DFT results

[HSE06] β-Si3N4 in P63/m, Sb on Si's site, net spin 0 μB at charge -1 and 1 μB at charge -2 (remark: it has rearranged away from the named sites): transition level above valence band (-1/-2) = 5.05 eV, transition level below conduction band (-1/-2) = 0.72 eV
[CCSD(T)//ωB97X-D3(BJ)] gaseous MoF3Cl3, name: trichlorotrifluoromolybdenum (remark: not checked against measurements; a large triples correction): vertical electron affinity = 4.43 eV, adiabatic electron affinity = 4.77 eV, anion vertical detachment energy = 4.90 eV
[HSE06 on r2SCAN geometries] amorphous In-Ga-Zn oxide (In:Ga:Zn = 4:2:3), O atom (bonded to 2 In and 2 Zn at 1.93 to 2.47 Å), defect-free, quenched sample 6 (remark: such values missed their lab check; a learned potential made the glass): quadrupole coupling C_Q of ¹⁷O = 4.37 MHz
[r2SCAN-D4//ωB97X-D3(BJ)] electron-induced loss of a singly charged chlorine cation from gas-phase WCl4(OH) leaving neutral WCl3(OH) and 2 free electrons (remark: not checked against measurements): thermochemical threshold energy at 0 K = 16.42 eV
[HSE06] monoclinic zirconium(IV) oxide in P2_1/c, native zirconium interstitial, charge +3, spin 1/2, about C1 symmetry, nucleus: Zr with 7 O at 2.03 to 2.38 Å and 1 Zr at 2.57 Å, part of the defect and with the most spin: net spin on the atom (in its Voronoi cell) = 0.371 electrons, net s spin on the atom (in its PAW sphere) = 0.030 electrons, net p spin on the atom (in its PAW sphere) = 0.004 electrons, net d spin on the atom (in its PAW sphere) = 0.282 electrons, net f spin on the atom (in its PAW sphere) = 0.002 electrons
[rev-vdW-DF2//r2SCAN+rVV10] bare Si0.5Ge0.5(100), with buckled dimers (p(2×2)), methylsilane adsorbed, 1.22 nm² cell (remark: not checked against measurements; one random arrangement of the alloy): molecular adsorption energy (negative if bound) = -0.50 eV
[r2SCAN+rVV10] bare AlN(10-10), reaction Ge (adatom) + Al (top layer) → Ge (top layer) + Al (adatom) (incorporation of an adatom), 1.23 nm² cell: Bader charge of the Ge atom (as an adatom) = 0.09 e, Bader charge of the Ge atom (in the top layer) = 1.05 e
[a collision-limit estimate on ωB97M(2)//PBE0-D3(BJ)] gas-phase reaction GeF(OH)3 → Ge(OH)3 + F (remark: not checked against measurements): log10 of an upper bound on the high-pressure rate constant in s⁻¹ (200 °C) = -42.2, log10 of an upper bound on the high-pressure rate constant in s⁻¹ (300 °C) = -31.8, log10 of an upper bound on the high-pressure rate constant in s⁻¹ (400 °C) = -24.6
[GGA-PBEsol] moly disilicide in I4/mmm, randomly distributed N interstitials, 12.2 per 100 lattice sites (remark: not fully relaxed): density of states at the Fermi level = 0.18 states/(eV atom)
[r²SCAN] amorphous InGaZnO4 of low density (4.75 g/cm³), 11 non-hydroxyl O atoms (those within 4 Å of the defect) at interstitial H (charge -1; as a hydroxyl; nearest metals Ga at 2.4 Å, Zn at 2.6 Å, In at 2.6 Å, Ga at 3.0 Å and Ga at 3.1 Å) (remark: not checked against measurements; a learned potential made the glass; metals trap two of the electrons, and in HSE06 such forms are almost never as stable as charge +1; includes a lasting rearrangement of the glass; without the cell's charged background, about 0.2 eV higher per unit of positive charge): mean initial-state O 1s binding-energy shift (relative to the same atoms without the defect) = 0.06 eV
[rev-vdW-DF2//r2SCAN+rVV10] Ru (0001), bare, reaction Ru(cymene)(chd) → C16H21Ru* + H* (by C-H scission; Ru(cymene)(chd) = (1,3-cyclohexadiene)(p-cymene)ruthenium), 1.01 nm² cell (remark: r2SCAN+rVV10 missed its lab check on barriers; a higher saddle may lie on the way; crowded by its periodic images): transition-state energy (relative to the separated reactants) = -1.83 eV
[scalar-relativistic CCSD(T)] an isolated pair of neutral In and La atoms, lowest electronic state found, classical scattering by the repulsive part of the potential, by centre-of-mass energy (remark: not checked against measurements): momentum-transfer cross section (at 100 eV) = 5.91 Å², momentum-transfer cross section (at 300 eV) = 3.69 Å², momentum-transfer cross section (at 1000 eV) = 2.10 Å², momentum-transfer cross section (at 3000 eV) = 1.12 Å²
[detailed balance with unit sticking on r2SCAN+rVV10//rev-vdW-DF2] C6H6 adsorbed on W(110) (remark: the same calculation in rev-vdW-DF2 missed its lab check on binding energies): log10 of the desorption rate constant in s⁻¹ (200 °C) = -14.9, log10 of the desorption rate constant in s⁻¹ (300 °C) = -9.3, log10 of the desorption rate constant in s⁻¹ (400 °C) = -5.5
[ωB97M(2)//PBE0-D3(BJ)] gas-phase reaction PtCl → Pt + Cl (remark: not checked against measurements; spin-orbit coupling is treated only roughly; a ground state's spin is unsure; the program warned about an electronic state): bond dissociation enthalpy at 298 K = 293.0 kJ/mol
[rev-vdW-DF2 with HSE06 band edges] zinc-blende indium monoarsenide in F-43m, manganese in an interstitial position, with the pure elements as reservoirs (remark: a lower state may be missing; not checked against measurements): formation energy with Fermi level in mid gap = 0.69 eV, most stable charge with Fermi level in mid gap = 2 e
[B3LYP-D4/C-PCM with no outer waters] aqueous species Ga(CN)(H2O)5²⁺, octahedral, singlet, ligand bound by 1 C; ligand, in any protonation state: cyanide: highest harmonic wavenumber = 3792 cm-1